Simulation summary

CaLa2Se3 (No. 164) by r2SCAN+rVV10 -> K0 66 GPa